Calculated properties

Formula; Symmetry; System; Theory; Result
NiCo2Rh; No. 25; uniaxially strained by +2.4% along [010]; DFT-PBE; "distance from Co to its farthest first-shell neighbor 2.605 angstrom; average Poisson strain -0.563 %"
Fe7Co6Ni; P2/m; -0.5% biaxial strain in the (001) plane; DFT-PBE; "distance from Co to its farthest first-shell neighbor 2.473 angstrom; ε⊥ (normal to the (001) plane) 0.564 %"
Ni2CoHf2Si4; No. 44; -; DFT-PBE; distance from Co to its farthest first-shell neighbor 2.612 angstrom
CoBa2Se2O6Cl2; No. 58; uniaxially strained by -0.5% along [010]; DFT-PBEsol; "distance from Co to its farthest first-shell neighbor 2.035 angstrom; average Poisson strain 0.164 %"
CoPd2NiGe4; Pm; -1% biaxial strain in the (001) plane; DFT-PBEsol; "distance from Co to its farthest first-shell neighbor 2.897 angstrom; ε⊥ (normal to the (001) plane) 1.169 %"
NiPtCoFe; No. 47; uniaxially strained by -0.8% along [001]; DFT-PBEsol; distance from Co to its farthest first-shell neighbor 2.570 angstrom
Co4RuSi10; No. 71; +0.75% isotropic strain within the (001) plane; DFT-PBE; "distance from Co to its farthest first-shell neighbor 2.344 angstrom; ε⊥ (normal to the (001) plane) -0.895 %"
NiCoMn2; No. 10; -2.4% isotropic strain within the (001) plane; DFT-PBEsol; "distance from Co to its farthest first-shell neighbor 2.446 angstrom; ε⊥ (normal to the (001) plane) 1.169 %"
PdCoSi2; No. 4; +1% isotropic strain within the (001) plane; DFT-PBEsol; "distance from Co to its farthest first-shell neighbor 2.902 angstrom; ε⊥ (normal to the (001) plane) -1.202 %"
CoRu; No. 8; uniaxially strained by -1.5% along [001]; DFT-PBEsol; "distance from Co to its farthest first-shell neighbor 2.585 angstrom; average Poisson strain 0.371 %"
Al2NiCo; No. 6; -0.8% isotropic strain within the (001) plane; DFT-PBEsol; "distance from Co to its farthest first-shell neighbor 3.033 angstrom; ε⊥ (normal to the (001) plane) 0.439 %"
CoFeB2; No. 26; -; DFT-PBE; distance from Co to its farthest first-shell neighbor 2.140 angstrom
Co2TiZrSi4; No. 6; +1% isotropic strain within the (100) plane; DFT-PBEsol; "distance from Co to its farthest first-shell neighbor 2.600 angstrom; ε⊥ (normal to the (100) plane) -0.794 %"
ZrCoN2Cl; No. 22; +1.2% isotropic strain within the (001) plane; DFT-PBEsol; "distance from Co to its farthest first-shell neighbor 1.776 angstrom; ε⊥ (normal to the (001) plane) -1.141 %"
FeCoO2; P2/m; -1.5% biaxial strain in the (100) plane; DFT-PBEsol; "distance from Co to its farthest first-shell neighbor 2.097 angstrom; ε⊥ (normal to the (100) plane) 1.583 %"
monoclinic cobalt diantimonide; -; +2% isotropic strain within the (001) plane; DFT-PBEsol; "distance from Co to its farthest first-shell neighbor 2.598 angstrom; ε⊥ (normal to the (001) plane) -1.243 %"